We ran transition-state theory on rev-vdW-DF2//r²SCAN+rVV10 on dicarbonyl(cyclopentadienyl)(ethyl)ruthenium adsorbed on a full inhibitor layer of acetic acid (bound by AcOH → C2H3O2* + ½ H2; 7.6 per nm²), less one molecule per cell, on bare (0001) face of ruthenium (1.57 nm² supercell, gas pressure 10 Pa) (remark: not checked against measurements; with estimated vibrations) and found that its lg θeq for molecular adsorption at 250 °C, with no reactions considered is -10.8.
When HfI4 adsorbed on a full inhibitor layer of bis(dimethylamino)dimethylsilane (bound by SiMe2(NMe2)2 + H* → SiC4H12N* + C2H7N; 2.1 per nm²), less one molecule per cell, on amorphous SiO2 with 4.1 OH/nm² (1.45 nm² supercell, gas pressure 10 Pa) is calculated with transition-state theory on rev-vdW-DF2//r²SCAN+rVV10 (remark: not checked against measurements; one patch of a glass that a learned potential made; the reference layer relaxed to a lower form; the slab has a lower form; with estimated vibrations), the lg θeq for molecular adsorption at 250 °C, with no reactions considered is -9.1.
We ran transition-state theory on rev-vdW-DF2//r²SCAN+rVV10 on phenol adsorbed on amorphous Al2O3 with 7.2 OH/nm² (1.11 nm² supercell, gas pressure 10 Pa) (remark: not checked against measurements; includes a surface proton's move; one patch of a glass that a learned potential made; the slab has a lower form) and found that its lg θeq for molecular adsorption at 250 °C, with no reactions considered is -3.2.
When (dimethylamino)trimethylsilane adsorbed on β-Si3N4(0001) with 6.0 OH/nm² and 6.0 NH/nm² (1.50 nm² supercell, gas pressure 10 Pa) is calculated with transition-state theory on ωB97M-V//r²SCAN+rVV10 (remark: not checked against measurements; the slab has a lower form), the lg θeq for molecular adsorption at 250 °C, with no reactions considered is -5.5.
When HfCl4 adsorbed on a full inhibitor layer of ethanol (bound by EtOH → C2H5O* + ½ H2; 6.7 per nm²), less one molecule per cell, on bare W(110) (1.48 nm² cell, gas at 10 Pa) is calculated with transition-state theory on optB88-vdW//r²SCAN+rVV10 (remark: not checked against measurements; it binds more strongly between the inhibitors; rates may be too high at low temperature; the reference layer relaxed to a lower form; with estimated vibrations), the lg θeq for molecular adsorption at 250 °C, with no reactions considered is -8.6.
When tricarbonyl(trimethylenemethane)ruthenium adsorbed on a full inhibitor layer of ethanol (bound by EtOH → C2H5O* + ½ H2; 5.9 per nm²), less one molecule per cell, on bare (110) face of molybdenum (1.54 nm² supercell, gas pressure 10 Pa) is calculated with transition-state theory on optB88-vdW//r²SCAN+rVV10 (remark: not checked against measurements; it binds more strongly between the inhibitors; the reference layer relaxed to a lower form; with estimated vibrations), the lg θeq for molecular adsorption at 250 °C, with no reactions considered is -10.7.
We ran transition-state theory on rev-vdW-DF2//r²SCAN+rVV10 on tetrakis(tert-butoxo)hafnium adsorbed on a full inhibitor layer of aniline (bound by aniline + OH* → C6H6N* + H2O; 4.2 per nm²) on amorphous HfO2 with 6.7 OH/nm² (1.19 nm² supercell, gas pressure 10 Pa) (remark: not checked against measurements; crowded by its periodic images; one patch of a glass that a learned potential made; with estimated vibrations) and found that its lg θeq for molecular adsorption at 250 °C, with no reactions considered is -9.4.
We ran transition-state theory on r²SCAN+rVV10 on HfCl4 adsorbed on amorphous Ta2O5 with 4.7 OH/nm² (1.27 nm² supercell, gas pressure 10 Pa) (remark: not checked against measurements; one patch of a glass that a learned potential made; the slab has a lower form) and found that its lg θeq for molecular adsorption at 250 °C, with no reactions considered is 0.0.
When bis(ethylcyclopentadienyl)ruthenium adsorbed on a full inhibitor layer of butylphosphonic acid (bound by BuPO3H2 → PC4H10O3* + ½ H2; 5.4 per nm²), less one molecule per cell, on bare (111) face of copper (1.48 nm² supercell, gas pressure 10 Pa) is calculated with transition-state theory on r²SCAN+rVV10 (remark: not checked against measurements; the reference layer relaxed to a lower form; with estimated vibrations), the lg θeq for molecular adsorption at 250 °C, with no reactions considered is -10.1.
When tetrakis(dimethylamido)hafnium adsorbed on hydroxylated monoclinic ZrO2(-111) with 4.5 bridging OH nm⁻² (1.33 nm² supercell, gas pressure 10 Pa) is calculated with transition-state theory on optB88-vdW//r²SCAN+rVV10 (remark: not checked against measurements; includes a rearrangement of the surface), the lg θeq for molecular adsorption at 250 °C, with no reactions considered is 0.0.